Calculated properties

With HISS+SOC, we obtain for the (11-20) surface of PbGeTeO6 in P312 (5.1 Å film) (remark: doubtful: it includes the strain energy of another functional's geometry) a specific surface energy of 0.72 J m⁻².

Calculations on rhombohedral BiInRb2Cl6 in R3 with HSE06 yield a formation energy from the elements of -1.45 eV atom⁻¹.

With r2SCAN, we obtain for Pb on the In site in cubic InAg7 in Fm-3m (on 1 of 4 sublattice sites) a density of states within about 0.4 eV of the Fermi energy of 0.235 states/eV per atom.

Calculations on a (010) slab of monoclinic NiIrCr in P21/m (thickness t = 4.2 Å) with r2SCAN yield an electron work function of 5.12 eV.